GePbSiSn (P-4m2), 2:2 superlattice by DFT-PBEsol -> heat of formation 0.22 eV/atom
InO3Sc (P3m1), 3:3 superlattice by DFT-PBEsol -> density ρ 5.926 g/cm³, average nearest-neighbor distance ⟨d_NN⟩ 2.123 Å, cell parameter a 3.386 Å, c 17.59 Å, average distance from Sc to its 7 nearest neighbors 2.217 Å, average distance from In to its 7 nearest neighbors 2.301 Å
MoCrAlC (P63mc) by DFT (LDA) -> density of electronic states g(E) within roughly 0.4 eV on either side of the Fermi level 0.736 states/eV per atom
anatase HfO2 (I41/amd) by DFT-PBE -> density ρ 8.203 g/cm³, average nearest-neighbor distance ⟨d_NN⟩ 2.068 Å, cell parameter a 4.007 Å, c 10.61 Å, average distance from Hf to its 6 nearest neighbors 2.092 Å [measured: HfO2 (phase not stated): density = 10.2 g/cm³]
HfPdTiZn (P4/mmm), 4:4 superlattice by DFT-PBEsol -> average volume per atom 16.3 Å³ per atom
CdPbSSe (R3m) by PET-OMAD-S (machine-learned potential) -> average volume per atom 23.8 Å³ per atom
Ag4Pt (R-3m) by DFT-PBE -> heat of formation -0.02 eV/atom
HfN2Sc (P4/mmm), 3:3 superlattice by SevenNet-l3i5 (machine-learned potential) -> isotropic shear modulus μ (Hill approximation) 126.0 GPa, modulus of elasticity (Hill average) 318.8 GPa, Voigt-Reuss-Hill Poisson ratio ν_VRH 0.265, polycrystalline longitudinal sound velocity 6.610 km s⁻¹, shear sound speed (polycrystalline) 3.740 km s⁻¹, Debye temperature Θ_D from the average sound velocity 547.3 K